{"compound": "rutile GeO2", "space_group": "P4_2/mnm", "system": "iridium incorporated on the germanium sublattice, charge 0, spin 1/2, about D2h symmetry, nucleus: O with 3 Ge at 1.86 to 1.92 Å, 3.47 Å from the atom with the most spin, mean of 4 alike", "method": "PBEsol on HSE06 geometries", "¹⁷O hyperfine coupling (A_xx + A_yy + A_zz)/3 [MHz]": 0.98, "¹⁷O dipolar hyperfine coupling T (A∥ = a_iso + 2T) [MHz]": 0.33, "¹⁷O C_Q [MHz]": 7.74, "Voronoi atomic spin population ρ [electrons]": 0.002}
{"compound": "monoclinic HfO2", "space_group": "P21/c", "system": "C on O's site next to W on Hf's site, charge +2, on the O site with 3 Hf at 2.04 to 2.14 Å", "method": "r2SCAN meta-GGA", "remark": "such values missed their lab check", "initial-state O 1s core-level binding energy shift relative to the pristine crystal for an atom 3.3 Å from the defect center [eV]": 0.38, "initial-state O 1s core-level binding energy shift relative to the pristine crystal for an atom 3.5 Å from the defect center [eV]": 0.45, "initial-state O 1s core-level binding energy shift relative to the pristine crystal for an atom 3.7 Å from the defect center [eV]": 0.32, "initial-state O 1s core-level binding energy shift relative to the pristine crystal for an atom 3.8 Å from the defect center [eV]": 0.54}
{"compound": "first-layer C_Si antisite with one dangling bond and three C nearest neighbors close to the SiO2 interface on the polar surfaces of 4H-SiC (model 4)", "system": "0.9 Å into the 4H-SiC from interface 1, the Si face, (0001), of 4H-SiC against SiO2, total charge 0, reaction: C-H + NH3 → C-NH2 + H2", "method": "RPBE", "remark": "one path at one site in one model; the bonds that change differ from those named; not checked against measurements", "E_rel of the initial state (ref. charge-neutral passivated site alone and free NH3) [eV]": 1.03, "transition-state energy relative to the isolated neutral passivated site and gas-phase NH3 [eV]": 5.05, "product-state energy referenced to the isolated neutral passivated defect and gaseous NH3 [eV]": 2.13}
{"compound": "aqueous cleavage of the Si-Si bond of Si(OSiH3)2(SiH3)-SiH3 (a cluster model of silicon under its native oxide) by F⁻", "system": "3 further explicit waters, etchant at 1 mol/L, associative path", "method": "LC-ωPBE-D3(BJ)/SMD//B3LYP-D4", "remark": "this method missed its lab check; the change with temperature is unreliable; B3LYP-D4 and ωB97M-V disagree, so the saddle may be misplaced", "log10 k (Eyring, per bond, k in s⁻¹, 80 °C, 1 M etchant)": -1.2}
{"compound": "amorphous mixed oxide of indium, gallium and zinc in the atomic proportions 4:1:1", "system": "O atom (bonded to 4 In at 2.10 to 2.17 Å), defect-free, quenched sample 5", "method": "LAK on r2SCAN geometries", "remark": "such values missed their lab check; a learned potential made the glass", "¹⁷O quadrupole coupling C_Q (eQV_zz/h) [MHz]": 1.45}
{"compound": "HfSiO4", "space_group": "I4_1/amd", "system": "titanium interstitial", "method": "r2SCAN meta-GGA", "QTAIM charge of the Ti atom with the defect in the +4 charge state [e]": 2.27, "QTAIM charge of the Ti atom with the defect in the +3 charge state [e]": 1.97, "QTAIM charge of the Ti atom with the defect in the +2 charge state [e]": 1.62, "QTAIM charge of the Ti atom with the defect in the -1 charge state [e]": 1.97, "QTAIM charge of the Ti atom with the defect in the -2 charge state [e]": 1.60}
{"compound": "beta-Ga2O3", "space_group": "C2/m", "system": "Ca on Ga's site next to interstitial H, in its lowest form at each charge", "method": "DD-r2SCAN", "remark": "the supercell may bias an open shell's anisotropy; not checked against measurements", "sensitivity of the defect formation energy to biaxial tensile strain in the (001) plane, charge state +1, electron chemical potential at the VBM [meV/%]": -279, "formation energy change per unit tensile strain under [100] uniaxial stress, q = +1, E_F at the valence band maximum [meV/%]": -89}
{"compound": "rhenium at the [1-10] tilt Σ3 (111) symmetric coincidence-site-lattice grain boundary in BCC W", "system": "most stable site, one solute atom per 0.70 nm²", "method": "r2SCAN meta-GGA", "shortest Re-W distance from the solute [Å]": 2.48, "Bader charge of solute Re [e]": -0.88, "Voronoi volume V_V of solute Re [Å^3]": 15.7}
{"compound": "wurtzite GaN", "space_group": "P6_3mc", "system": "calcium incorporated on the gallium sublattice neighboring tin incorporated on the gallium sublattice, charge +1, spin 1/2, about C1 symmetry, nucleus: N with 4 Ga at 1.92 to 1.96 Å, 2.87 Å from the atom with the most spin", "method": "DD-PBE0 on HSE06 geometries", "isotropic ¹⁴N hfcc [MHz]": 3.40, "¹⁴N anisotropic hyperfine constant b (A∥ = a + 2b) [MHz]": 3.70, "quadrupolar coupling constant C_Q for nitrogen-14 [MHz]": 0.27, "Voronoi atomic spin population ρ [electrons]": 0.066}
{"compound": "decomposition of SiHCl3* to SiHCl2* + Cl* on Ru/Si-terminated RuSi(110) in the CsCl structure type, preloaded with 14.4 Si/nm²", "system": "0.97 nm² cell", "method": "harmonic transition-state theory on r2SCAN+rVV10//rev-vdW-DF2", "remark": "the same calculation in rev-vdW-DF2 missed its lab check on clean surfaces' barriers; the surface itself rearranges", "log10 k_fwd (s⁻¹) at 200 °C": 2.3, "log10 k_fwd (s⁻¹) at 300 °C": 4.0, "log10 k_fwd (s⁻¹) at 400 °C": 5.3, "lg(k_rev/s⁻¹) at 300 °C, site-normalised, unit coverages": 0.6, "log10 of the reaction probability per gas-surface collision at 300 °C": -8.5}
{"compound": "α-cristobalite SiO2(101) slab terminated by 4.9 single Si–OH groups per nm² of surface", "system": "etch step (*O)3SiF + H2O(g) → (*O)2SiF(OH) + *OH (H2O breaking the Si-O back bond; biaxially strained by -4%), 1.50 nm² cell", "method": "r2SCAN+rVV10", "new Si-O bond length in the product [Å]": 1.63, "new O-H bond length in the product [Å]": 0.97}
{"compound": "ordered Hf0.5Zr0.5O2", "space_group": "Pc", "system": "scandium incorporated on the hafnium sublattice neighboring the hydrogen interstitial, polar orthorhombic phase, Hf and Zr in alternate (001) planes, charge +1, spin 1/2, about C1 symmetry, nucleus: O with 2 Hf at 2.02 to 2.23 Å and 1 Zr at 2.17 Å, 2.57 Å from the atom with the most spin", "method": "DD-PBE0 on HSE06 geometries", "¹⁷O hyperfine coupling (A_xx + A_yy + A_zz)/3 [MHz]": -15.0, "¹⁷O dipolar hyperfine coupling T (A∥ = a_iso + 2T) [MHz]": -17.3, "¹⁷O C_Q [MHz]": 1.99, "Voronoi atomic spin population ρ [electrons]": 0.101}
{"compound": "otherwise H-terminated Si(110)", "system": "band of the Si-H stretch of SiH bonded to three Si (mixed with the antisymmetric Ge-H stretch of GeH3 bonded to Ge; 2 modes per cell) at the reacting site after the step Ge2H6(g) → GeH3* + GeH3* (at two bonded surface atoms (bare Ge and bare Ge)), 1.3 nm² cell", "method": "r2SCAN+rVV10", "remark": "the product may have lower forms", "mean bond length ⟨r⟩ of the stretching bonds [Å]": 1.492, "Cartesian interatomic force constant along the bond [eV/Å²]": 16.0, "band composition (share of the assigned motion) [%]": 75}
{"compound": "short-circuited TiN(111)/Hf0.5Zr0.5O2(001)/TiN(111) capacitor with a polar Pca2_1 film and Ti-terminated electrodes", "system": "8 cation planes thick, ordered alloy, rock-salt TiN strained to fit the film, abrupt single-domain model, polarization counted from cubic fluorite, with La in place of all the outermost cations and 1/2 O removed for each outermost cation at its top interface, polarized away from the top interface, at the interface that the polarization points away from", "method": "r2SCAN+rVV10", "remark": "not checked against measurements; the film became distorted at an interface; the film reconstructed here", "distance between the film's outermost cation plane and the first electrode plane [Å]": 3.13, "vertical buckling in the electrode's terminating layer at the interface [Å]": 0.15, "Bader charge summed over the near half of the electrode, per interface area [e/nm²]": 2.94, "mean QTAIM charge of the outermost O atoms in the film [e]": -1.43, "height of the film's outermost O atom relative to its last cation plane [Å]": 1.93}
{"compound": "LaCl3(10-10)", "system": "reaction La(NMe2)2* + Cl* → La vacancy + LaCl(NMe2)2(g) at a top La atom (originally bonded to 8 Cl), 1.96 nm² cell", "method": "ωB97M-V//r2SCAN+rVV10", "remark": "not checked against measurements", "desorption energy (E_des) of the etch product [eV]": 5.22}
{"compound": "Al at the coincidence interface of Mo(001) with TiN(001)", "system": "substituting for Mo 1.6 Å from the interface plane, one solute atom per 0.79 nm², matched at 8:9 surface cells, rotated by 45°, TiN strained by -0.7% and -0.7%", "method": "r2SCAN meta-GGA", "remark": "not checked against measurements; an idealized interface, with no sites tried inside the TiN", "E_seg vs. substitutional solute in bulk Mo (E_seg < 0: segregation favored) [eV]": -0.28}
{"compound": "Ni/Pt(111) (single adatom, 3% biaxial compression)", "method": "r2SCAN+rVV10", "remark": "not checked against measurements", "hopping barrier along the easiest diffusion direction [eV]": 0.216}
{"compound": "CHCCH2O* dissociation to CHCCHO* + H* at the (0001) surface of cobalt", "method": "harmonic transition-state theory on rev-vdW-DF2", "remark": "this method missed its lab check on barriers", "log10 k_fwd (s⁻¹) at 200 °C": 8.2, "log10 k_fwd (s⁻¹) at 300 °C": 9.1, "log10 k_fwd (s⁻¹) at 400 °C": 9.7, "lg(k_rev/s⁻¹) at 300 °C, site-normalised, unit coverages": 6.5}
{"compound": "cubic BN", "system": "cobalt incorporated on the boron sublattice, charge 0, spin 1, about Cs symmetry, nucleus: B with 4 N at 1.53 to 1.58 Å, 2.6 Å from the atom with the most spin, mean of 2 alike", "method": "PBEsol on HSE06 geometries", "¹¹B isotropic HFCC [MHz]": 1.44, "axial part b of the boron-11 hyperfine tensor (where A∥ = a + 2b) [MHz]": 1.18, "Voronoi atomic spin population ρ [electrons]": 0.008}
{"compound": "splitting of the silicon model compound SiF3-SiH(SiH3)2 at the Si-Si bond by the F⁻ anion in water", "system": "3 further explicit waters, etchant at 1 mol/L, associative path", "method": "ωB97M-V/SMD//B3LYP-D4", "remark": "this method missed its lab check", "ΔG‡ at 25 °C (maximum rise in G from the reactants or any prior minimum) [kJ mol⁻¹]": 53.8, "log10 k (Eyring, per bond, k in s⁻¹, 25 °C, 1 M etchant)": 3.4}
{"compound": "Au cluster of 6 atoms on β-Si3N4(10-10) carrying 4.5 NH2/nm² and 4.5 NH/nm²", "system": "lowest heaped or upright form", "method": "r2SCAN+rVV10", "shortest Au-Au distance in the cluster [Å]": 2.52, "shortest distance to a surface N atom [Å]": 2.12, "cluster net charge from Bader analysis [e]": -0.51, "Hirshfeld net spin population N↑ − N↓ of the cluster [Bohr magnetons]": 0.0, "metal–support adhesion energy of the whole cluster, with the free cluster held in its adsorbed shape (positive if bound) [eV]": 5.87}
{"compound": "amorphous gallium-zinc oxide (2:1 Ga:Zn)", "system": "O atom (bonded to 1 Ga and 3 Zn; 3.50 Å from the defect) at interstitial H (charge -1; as a hydroxyl; nearest metals Ga at 2.4 Å, Ga at 2.6 Å, Ga at 2.8 Å, Ga at 2.9 Å and Ga at 3.1 Å)", "method": "r2SCAN meta-GGA", "remark": "not checked against measurements; a learned potential made the glass; metals trap two of the electrons; without the cell's charged background, about 0.2 eV higher per unit of positive charge; with the core hole its sign may differ", "initial-state oxygen 1s core-electron binding energy minus its mean value in the film without defects [eV]": 0.39, "initial-state O 1s core-level binding energy shift relative to the same atom in the defect-free structure [eV]": 0.08}
{"compound": "amorphous mixed oxide of indium, gallium and zinc in the atomic proportions 3:1:1", "system": "O atom (bonded to 3 In and 1 Ga; 2.47 Å from the defect) at an O vacancy with one H 2.8 Å away (charge -1; as H on metal; the missing O was bonded to 3 In; the metals nearest to the vacant site are In at 1.6 Å, In at 1.8 Å, In at 2.3 Å, In at 3.2 Å and Ga at 3.6 Å)", "method": "LAK on r2SCAN geometries", "remark": "such values missed their lab check; a learned potential made the glass; it may ionize in a larger cell; metals trap two of the electrons, and in HSE06 such forms are almost never as stable as charge +1", "¹⁷O quadrupole coupling C_Q (eQV_zz/h) [MHz]": -2.09}
{"compound": "amorphous mixed oxide of indium, gallium and zinc in the atomic proportions 1:4:1", "system": "Ga atom (bonded to 5 O; 4.00 Å from the defect) at an O vacancy (charge 0; the missing O was bonded to 1 In and 2 Ga; nearest metals Ga at 1.8 Å, In at 1.8 Å, Ga at 2.6 Å, Ga at 3.3 Å and Ga at 3.3 Å)", "method": "r2SCAN meta-GGA", "remark": "not checked against measurements; a learned potential made the glass; with the core hole its sign may differ", "initial-state gallium 1s core-electron binding energy minus its mean value in the film without defects [eV]": -0.45, "initial-state Ga 1s core-level binding energy shift relative to the same atom in the defect-free structure [eV]": 0.01}
{"compound": "otherwise clean (10-10)-oriented AlN surface", "system": "reaction Ga(CH3)3(g) + NH2* → NH(Ga(CH3)2)* + CH4(g) (exchange with a surface group; the two bonds swap partners) at a surface Al atom, a neighbouring N bears H, 1.23 nm² cell", "method": "RPBE//r2SCAN+rVV10", "remark": "not checked against measurements; other bonds change too; the reference surface relaxed to a lower form; the surface rearranged as it relaxed", "reaction energy ΔE, separated reactants → separated products [eV]": -0.83, "reaction energy ΔE, separated reactants → adsorbed products (before desorption) [eV]": 0.21}
{"compound": "aqueous conversion of [Hf(C6H8N3O2)(OH)3(H2O)] (capped octahedral, singlet, ligand bound by 1 amine N, 1 carboxyl O and 1 ring N, protonated at ring N) to [Hf(C6H8N3O2)(OH)3] (octahedral, singlet, ligand bound by 1 amine N, 1 carboxyl O and 1 ring N, protonated at ring N)", "system": "balanced by liquid water; ligand, in any protonation state: L-histidinate", "method": "ωB97M-V/SMD//B3LYP-D4 with 12 explicit outer waters and a learned potential's vibrations", "remark": "not checked against measurements; unsure by about 10 kJ/mol", "standard Gibbs free energy change at 25 °C [kJ mol⁻¹]": 13.0}
{"compound": "zircon (ZrSiO4)", "system": "lanthanum incorporated on the zirconium sublattice neighboring the hydrogen interstitial, charge +1, spin 1/2, about C1 symmetry, nucleus: Zr with 8 O at 2.06 to 2.30 Å, 2.22 Å from the atom with the most spin", "method": "r2SCAN on HSE06 geometries", "remark": "this charge is never the stable one; the isotropic part lacks core polarization; in a test radical the isotropic part was over 25% off the all-electron value", "Zr-91 spin-dipolar hyperfine constant A_dip (A∥ = A_iso + 2A_dip) [MHz]": 0.50}
{"compound": "Ga at the Σ5 (310)[001] symmetric tilt grain boundary in fcc Al", "system": "one solute atom per 1.01 nm²", "method": "DFT (PBEsol)", "remark": "only its sign in r2SCAN was checked against measurements", "Δ(2γ_int) per solute atom in the Rice-Wang model, solute at its most stable site on either fracture surface (negative = embrittling) [eV]": -0.29}
{"compound": "the gas-phase protolysis Ti(N(CH3)2)2Cl2 + HCOOH → Ti(N(CH3)2)2(HCOO)Cl + HCl", "method": "ωB97X-D3(BJ)", "reaction entropy ΔS_r (298 K, 1 bar) [J/(mol K)]": -38.5, "change in zero-point energy on reaction [kJ mol⁻¹]": -10.1}
{"compound": "amorphous indium-gallium oxide (1:5 In:Ga)", "system": "O atom (bonded to 1 In and 2 Ga; 3.52 Å from the defect) at interstitial H (charge -1; as H on metal; nearest metals Ga at 1.5 Å, Ga at 2.6 Å, Ga at 2.7 Å, In at 2.8 Å and Ga at 3.1 Å)", "method": "LAK on r2SCAN geometries", "remark": "such values missed their lab check; a learned potential made the glass; usually not the lowest form at this charge; includes a lasting rearrangement of the glass", "¹⁷O quadrupole coupling C_Q (eQV_zz/h) [MHz]": 3.61}
{"compound": "ethanethiol (EtSH) on the bare (100) facet of TaC", "system": "coverage 0.78 per nm², intact", "method": "r2SCAN+rVV10", "Bader net charge on the adsorbed molecule or its fragments [e]": 0.01, "work function shift upon adsorption [eV]": -0.57}
{"compound": "amorphous indium-gallium oxide (2:1 In:Ga)", "system": "O atom (bonded to 2 In and 1 Ga at 1.82 to 2.07 Å), defect-free, quenched sample 4", "method": "LAK on r2SCAN geometries", "remark": "such values missed their lab check; a learned potential made the glass", "¹⁷O quadrupole coupling C_Q (eQV_zz/h) [MHz]": 4.76}